Relaxed structures from a DFT study of interstitial K in MgZnSe2 (P-4m2)

They can include metastable forms and reference structures, such as a clean host or a free molecule. Learned potentials proposed many of the starting structures, and made any amorphous part.

A periodic cell (KMg12Se24Zn12, net moment 1 μB), relaxed in DD-RSH-CAM:
49
Lattice="-4.0806 -8.1612 -5.8158 4.0806 -8.1612 5.8158 -8.1612 4.0806 5.8158" pbc="T T T"
Zn -6.114 -6.084 -2.953
K -2.096 -7.289 -2.871
Se -2.204 -12.616 -1.674
Se -5.974 -8.131 -1.525
Se -1.947 -4.24 -1.5
Se -6.063 -4.096 -1.51
Se -1.97 -9.331 -0.855
Mg -0.283 -11.946 -0.211
Mg -8.074 -8.123 -0.064
Mg -8.117 -4.022 -0.078
Mg -4.091 -12.209 -0.019
Mg -4.007 -4.066 -0.04
Mg -4.063 -8.335 0.163
Se -0.173 -14.096 1.26
Se -0.034 -6.18 1.346
Se -8.012 -1.939 1.33
Se -8.201 -6.074 1.445
Se -4.059 -6.137 1.433
Se -4.008 -2.03 1.476
Se 0.044 -1.985 1.455
Se -4.193 -10.321 1.689
Se 0.112 -10.295 1.706
Zn -10.21 -6.51 2.839
Zn -6.124 -6.081 2.802
Zn -2.009 -6.096 2.827
Zn -6.069 -1.984 2.837
Zn -2.049 -10.196 2.935
Zn -1.982 -2.01 2.881
Zn -6.267 -10.2 2.974
Se -6.26 -8.072 4.242
Se -2.042 -8.1 4.246
Se -6.139 -4.055 4.233
Se -2.02 -4.064 4.242
Se 1.998 -8.245 4.301
Se -6.039 0.038 4.26
Se -6.155 -12.233 4.356
Mg -4.126 -8.047 5.676
Mg -4.068 -4.073 5.717
Mg -0.045 -8.143 5.804
Mg 4.014 -8.09 5.762
Mg -8.06 0.019 5.77
Mg -8.043 -4.265 5.901
Se -4.091 -2.043 7.215
Se -4.027 -6.067 7.289
Se 0.006 -6.103 7.302
Zn -6.234 -8.639 7.559
Zn -6.16 -2.311 8.528
Zn -2.007 -6.061 8.693
Zn -5.965 -6.208 8.844

A periodic cell (KMg12Se24Zn12, charge -1), relaxed in DD-RSH-CAM:
49
Lattice="-4.0806 -8.1612 -5.8158 4.0806 -8.1612 5.8158 -8.1612 4.0806 5.8158" pbc="T T T"
Zn -6.271 -6.241 -2.98
Zn -1.998 -10.448 -2.775
Se -6.004 -4.152 -1.694
Se -2.032 -12.466 -1.493
Se -6.129 -8.187 -1.455
Se -1.98 -4.091 -1.431
Se -2.036 -8.709 -1.074
Mg -7.963 -4.112 -0.197
Mg -4.071 -4.019 -0.059
Mg -8.169 -8.161 0.037
Mg -4.136 -8.218 0.106
Se -7.522 -2.072 1.149
Se -0.345 -14.311 1.333
Se -4.066 -6.065 1.426
Se -0.008 -6.131 1.443
Se -8.216 -6.057 1.458
Se -3.876 -2.027 1.509
Se 0.134 -2.016 1.518
Se -4.176 -10.297 1.556
Se 0.007 -10.259 1.582
K -10.019 -3.324 2.194
Zn -2.037 -6.123 2.849
Zn -6.118 -6.038 2.767
Zn -6.204 -10.261 2.913
Zn -2.09 -10.159 2.877
Zn -5.906 -2.035 2.916
Zn -1.888 -2.033 2.922
Zn 2.042 -10.201 2.993
Se -6.18 -8.1 4.055
Se 1.858 -8.184 4.305
Se -2.178 -8.108 4.26
Se -6.083 -4.086 4.296
Se -1.991 -4.094 4.277
Se -6.086 0.01 4.315
Se -6.167 -12.207 4.447
Mg -8.08 -8.165 5.745
Mg -4.298 -8.167 5.803
Mg -0.193 -8.187 5.827
Mg 3.878 -8.193 5.754
Mg -4.029 -4.122 5.779
Mg 0.021 -4.125 5.823
Mg -8.109 0.022 5.822
Mg -8.07 -4.163 5.881
Se -0.167 -6.147 7.329
Se -4.123 -2.09 7.278
Se -4.084 -6.091 7.352
Zn -6.189 -8.598 7.66
Zn -6.161 -2.154 8.662
Zn -2.114 -6.059 8.796

A periodic cell (KMg12Se24Zn12, net moment 1 μB), relaxed in DD-RSH-CAM with forces of up to 0.10 eV/Å left:
49
Lattice="-4.0806 -8.1612 -5.8158 4.0806 -8.1612 5.8158 -8.1612 4.0806 5.8158" pbc="T T T"
Zn -5.998 -6.069 -2.791
Se -2.039 -12.203 -1.618
Se -6.097 -8.158 -1.498
Se -2.05 -8.154 -1.536
Se -2.014 -4.034 -1.452
Se -6.143 -4.036 -1.436
Mg -4.042 -12.181 -0.088
Mg -8.119 -8.193 0.036
Mg -4.061 -8.163 0.002
Mg -4.069 -4.064 0.02
Mg -8.171 -3.995 0.074
Mg -0.064 -16.033 0.182
Mg 0.033 -4.308 0.179
Se -0.251 -10.2 1.431
Se -8.153 -6.1 1.45
Se -4.158 -10.207 1.488
Se -4.087 -6.119 1.491
Se -4.057 -2.031 1.517
Se -0.002 -2.009 1.454
Se -0.053 -6.29 1.63
Se -8.094 -1.968 1.556
Se 0.102 -14.067 1.652
Zn 1.786 -10.218 2.686
Zn -10.181 -6.077 2.83
Zn -6.179 -10.161 2.912
Zn -2.186 -10.195 2.946
Zn -6.14 -6.098 2.869
Zn -6.074 -2.035 2.94
Zn -2.013 -2.024 2.894
Zn -2.119 -6.142 2.969
Zn -10.079 -1.988 2.973
Se -6.184 -8.113 4.245
K -7.926 2.067 4.183
Se 2.048 -8.205 4.271
Se -6.153 -4.09 4.26
Se -2.052 -4.064 4.301
Se -2.099 -8.175 4.358
Se -6.074 -0.146 4.442
Se -6.134 -11.981 4.499
Mg 0.011 -8.231 5.75
Mg -8.204 -8.135 5.746
Mg -4.19 -8.187 5.778
Mg -8.174 -4.097 5.761
Mg -4.13 -4.066 5.759
Se 0.508 -6.125 7.027
Se -4.31 -6.124 7.143
Se -4.092 -2.082 7.317
Zn -1.544 -5.991 8.343
Zn -6.105 -2.066 8.729

A periodic cell (KMg12Se24Zn12, charge +1), relaxed in HSE06:
49
Lattice="-4.0806 -8.1612 -5.8158 4.0806 -8.1612 5.8158 -8.1612 4.0806 5.8158" pbc="T T T"
Zn -6.122 -6.146 -2.916
Zn -2.017 -10.422 -2.71
Zn -2.014 -5.883 -2.711
Se -5.912 -4.06 -1.62
Se -6.094 -8.147 -1.505
Se -2.04 -12.392 -1.417
Se -2.03 -8.149 -1.444
Se -2 -3.909 -1.424
Mg -7.869 -4.065 -0.155
Mg -8.127 -8.171 0.01
Mg -4.087 -8.154 0.048
Mg -4.031 -4.058 0.089
K -10.168 -4.072 1.438
Se -0.006 -14.261 1.531
Se -4.072 -10.202 1.537
Se 0.01 -10.187 1.479
Se -8.106 -6.138 1.544
Se -4.06 -6.113 1.548
Se -0.015 -6.096 1.508
Se -8.104 -1.992 1.545
Se -4.072 -2.009 1.556
Se -0.013 -2.039 1.56
Zn -6.108 -10.178 2.909
Zn -2.011 -10.142 2.869
Zn -6.076 -6.112 2.945
Zn -2.025 -6.1 2.927
Zn -2.048 -2.027 2.947
Zn -6.082 -2.015 2.959
Se 1.866 -8.156 4.209
Se -6.095 -12.227 4.298
Se -6.109 -8.158 4.304
Se -2.064 -8.145 4.288
Se -6.106 -4.066 4.301
Se -2.033 -4.07 4.309
Se -6.089 0.025 4.325
Mg 3.842 -8.153 5.65
Mg -8.115 -8.154 5.832
Mg -0.083 -8.152 5.849
Mg -4.078 -8.128 5.819
Mg -8.12 -4.052 5.83
Mg -4.066 -4.069 5.817
Mg -0.041 -4.088 5.867
Mg -8.089 0.024 5.855
Se -4.057 -6.099 7.344
Se -4.067 -2.039 7.346
Se -0.003 -6.123 7.364
Zn -6.12 -6.091 8.639
Zn -2.032 -6.118 8.74
Zn -6.131 -2.053 8.653

A periodic cell (KMg12Se24Zn12, charge +1), relaxed in DD-RSH-CAM with forces of up to 0.11 eV/Å left:
49
Lattice="-4.0806 -8.1612 -5.8158 4.0806 -8.1612 5.8158 -8.1612 4.0806 5.8158" pbc="T T T"
Zn -6.119 -6.147 -2.916
Zn -2.018 -10.425 -2.711
Zn -2.015 -5.879 -2.712
Se -5.915 -4.061 -1.606
Se -6.093 -8.148 -1.49
Se -2.039 -12.395 -1.4
Se -2.03 -8.149 -1.44
Se -1.999 -3.905 -1.407
Mg -7.875 -4.064 -0.153
Mg -8.126 -8.17 0.009
Mg -4.083 -8.154 0.045
Mg -4.032 -4.056 0.088
K -10.167 -4.071 1.447
Se 0 -14.264 1.518
Se -4.072 -10.202 1.521
Se 0.01 -10.187 1.463
Se -8.11 -6.136 1.529
Se -4.061 -6.113 1.533
Se -0.015 -6.096 1.492
Se -8.109 -1.995 1.531
Se -4.073 -2.009 1.543
Se -0.008 -2.036 1.547
Zn -6.109 -10.176 2.907
Zn -2.011 -10.142 2.868
Zn -6.078 -6.112 2.944
Zn -2.025 -6.101 2.926
Zn -2.047 -2.028 2.948
Zn -6.084 -2.015 2.958
Se 1.87 -8.156 4.226
Se -6.094 -12.227 4.31
Se -6.109 -8.157 4.318
Se -2.064 -8.145 4.302
Se -6.107 -4.066 4.315
Se -2.032 -4.071 4.323
Se -6.09 0.024 4.34
Mg 3.85 -8.153 5.652
Mg -8.115 -8.156 5.834
Mg -0.081 -8.152 5.848
Mg -4.078 -8.129 5.82
Mg -8.124 -4.053 5.828
Mg -4.067 -4.068 5.816
Mg -0.04 -4.09 5.868
Mg -8.089 0.025 5.857
Se -4.057 -6.099 7.33
Se -4.067 -2.039 7.33
Se -0.002 -6.125 7.351
Zn -6.121 -6.091 8.641
Zn -2.032 -6.12 8.74
Zn -6.132 -2.053 8.653

A periodic cell (KMg12Se24Zn12, atomic moments summing to 0.6 μB), relaxed in r2SCAN+rVV10:
49
Lattice="-4.0806 -8.1612 -5.8158 4.0806 -8.1612 5.8158 -8.1612 4.0806 5.8158" pbc="T T T"
Mg -4.061 -8.106 -5.684
Zn -2.004 -6.082 -2.852
Zn -2.044 -10.207 -2.833
Zn -6.075 -6.109 -2.841
Zn -8.655 -6.063 -1.733
Se -2.06 -12.274 -1.496
Se -6.048 -8.209 -1.489
Se -2.01 -8.139 -1.498
Se -1.963 -4.012 -1.501
Se -6.09 -4.059 -1.413
Mg 0.001 -12.186 0.026
Mg -4.022 -8.187 0.04
Mg 0.054 -4.15 0.109
Mg -4 -4.08 0.052
Mg -8.006 -8.238 0.166
Mg -8.035 -3.993 0.25
Se -4.183 -10.24 1.541
Se -4.073 -6.139 1.549
Se 0.027 -14.202 1.601
Se -0.372 -10.193 1.57
Se -0.01 -6.206 1.581
Se -8.178 -6.138 1.604
Se 0.032 -2.055 1.555
Se -4.019 -2.026 1.551
Se -8.143 -1.84 1.568
Zn -6.206 -10.307 2.876
Zn 1.665 -10.195 2.878
Zn -2.052 -6.172 2.945
Zn -6.122 -6.126 2.935
Zn -1.988 -2.088 2.95
Zn -6.077 -1.908 2.865
Zn -2.268 -10.194 3.044
Zn 2.024 -6.153 2.95
Se -6.283 -8.252 4.121
Se -6.242 -3.976 4.085
Se 2.093 -8.21 4.317
Se -2.043 -4.13 4.325
Se -2.08 -8.15 4.4
Se -5.989 -0.125 4.514
Se -6.002 -12.074 4.556
Mg -4.287 -8.182 5.645
Mg -4.244 -4.041 5.595
Mg 0.041 -8.164 5.848
Mg -8.097 -4.138 5.822
Mg 0.002 -4.118 5.857
Se -5.194 -6.093 6.641
Se -4.133 -2.212 7.348
Se 0.013 -6.14 7.39
K -3.194 -6.092 8.674
